Calculated properties

r2SCAN+rVV10 gives the reaction imidazole → C3H3N2* + H* (by C-H scission, with the H going to the surface's N) on bare TiN(100) (1.16 nm² cell) (remark: its electronic state is in doubt) a Bader charge of the reacting Ti atom at the transition state of 1.84 e, a Bader charge of the reacting N atom at the transition state of -1.73 e, a Bader charge of the reacting C atom at the transition state of 0.68 e and a Bader charge of the reacting H atom at the transition state of 0.35 e.

RPBE on rescaled rev-vdW-DF2 geometries gives Cl in place of one Al atom 2.1 Å below the Al/Ru-terminated RuAl(110) surface (remark: the same calculation in rev-vdW-DF2 missed its lab check on pure metals) a substitution energy (Cl taken from gaseous HCl minus ½ H2, Al returned to solid Al) of 5.28 eV and a segregation energy (from the like site 4.2 Å deep, negative if this site is favored) of -0.14 eV.

DD-RSH-CAM predicts that Zn on Zr's site in Pb2ZrTiO6 [R3m] has a distance from the Zn atom to its nearest neighbour, O (charge 0) of 1.99 Å, a displacement of the Zn atom from the lattice site (charge 0) of 0.22 Å, a distance from the Zn atom to its nearest neighbour, O (charge -2) of 1.99 Å and a displacement of the Zn atom from the lattice site (charge -2) of 0.19 Å.

r2SCAN on r2SCAN+rVV10 geometries gives a surface Hf atom (bonded to 3 O and 5 F; 2.1 Å below the adsorbate-free surface's top heavy atom) beside intact adsorbed HfCl4 on monoclinic HfO2(-111) fluorinated to 18.3 F atoms/nm² (surface concentration Γ = 0.76 nm⁻²) (remark: the surface is metastable, as it has a lower form; partly dissociated, with a bond stretched by over 18%; a bond of the surface opens) a Bader charge of Hf (ground state) of 2.74 e and a Bader charge of Hf (with the core hole, counting its charge) of 2.92 e.

RPBE gives a Si dangling bond (backed by three Si, a model of the Pb1 centre) near the interface of SiO2 layer on Si(001) (0.6 Å into the Si from interface 2, total charge 0, reaction: Si-H + NH3 → Si-NH2 + H2) (remark: one path at one site in one model; an end point may not be fully relaxed; the path dips below its start; not checked against measurements) a reaction energy (final less initial state) of -0.80 eV.

r2SCAN on HSE06 geometries gives the vacancy-Mg pair (V(O)–Mg(Si)) in alpha-quartz SiO2 [P3221] (charge +1, spin 1/2, about C1 symmetry, nucleus: Si with 4 O at 1.58 to 1.81 Å, part of the defect, 5.81 Å from the atom with the most spin) (remark: HSE06, which gave the structure, may spread the hole too far; the isotropic part lacks core polarization) an isotropic ²⁹Si hyperfine coupling a of 0.01 MHz and an axial ²⁹Si hyperfine coupling b (A∥ = a + 2b) of -0.06 MHz.

RPBE ΔSCF on r2SCAN+rVV10 geometries gives a surface Ni atom (bonded to H and 4 Si, and to Al of the adsorbate; 0.2 Å above the adsorbate-free surface's top heavy atom) beside reacted AlMe3 (split into C2H6Al (on Ni and Si) and CH3 (on Si)) on bare NiSi(010), in the setting Pnma, whose b is the shortest axis (coverage 0.89 per nm²) (remark: its lab check passed, but had no case like this; the thin slab distorts; the surface is metastable, as it has a lower form; other products may be lower) a core-level Ni 2p3/2 binding-energy shift (relative to the substrate's own line) of -0.39 eV.

PBEsol predicts that rutile TiO2 with 1 Ti replaced by Ca and 2 by Ta in a supercell of 16 formula units (most stable ordering identified (P1), optimized at zero stress, undistorted rutile axes labeled so that a ≤ b) (remark: not checked against measurements; the rutile cell can't hold a distortion that may lower it) has a lattice constant a of 4.642 Å, a lattice constant b of 4.643 Å, a lattice constant c of 2.994 Å, a volume per formula unit of 32.27 Å³ and a largest deviation of a cell angle from 90° of 0.4 degrees.

LDA gives HfO2:(Ga,Ta) in the polar Pca2₁ phase, on 12.5% and 12.5% of cation sites respectively (unstressed, disorder represented by a single Hf24Ga4Ta4O64 quasirandom cell) (remark: not checked against measurements) a mean optical permittivity of 5.26.

HSE06+rVV10 on r2SCAN+rVV10 geometries predicts that Mn single atom on defective free-standing 1H-MoTe2 monolayer with one missing Mo atom (remark: not checked against measurements; leaving the opening costs more) has a barrier to pass through the sheet from its deepest site of 4.31 eV.

PBEsol predicts that Li/Ga co-substituted wurtzite ZnO with cation-site fractions of 25% Li and 25% Ga (unstressed, disorder represented by a single Zn24Li12Ga12O48 quasirandom cell) (remark: not checked against measurements) has a lattice constant a of 3.196 Å and a lattice constant c of 5.120 Å.

PBEsol on r2SCAN+rVV10 geometries gives N_O at the 180° domain wall on (010) in polar orthorhombic Hf0.5Zr0.5O2 (space group Pca2_1) (tetragonal pattern preserved, polar layers aligned, layered cation ordering along c, charge state -1, defect at (0.25, 0.25, 0.25) in the nonpolar parent cell, 4-fold coordinated O site, one defect per 53 Å² of wall area) (remark: not checked against measurements; uncorrected for its images' field, which can attract the wall) a binding energy to the wall (positive if they attract) of 0.005 eV and a size of its energy difference between the two domains of 0.009 eV.